Formula; Symmetry; Functional; Result
CaFeIrP2; No. 119; r²SCAN; "states at Fermi level with spin-orbit coupling 0.58 per eV per atom; cohesive energy with spin-orbit coupling 4.77 eV/atom"
PdPt2B; No. 74; r²SCAN; states at Fermi level with spin-orbit coupling 0.55 per eV per atom